Computed values

We ran r2SCAN+rVV10 on r2SCAN geometries on an extra Mo atom in amorphous TeO2 (charge +3, mean over cells) (remark: not checked against measurements; a learned potential made the glass; a lower path may be missing; a saddle is unconfirmed) and found that its barrier to migrate 10 Å from its lowest site is 4.12 eV.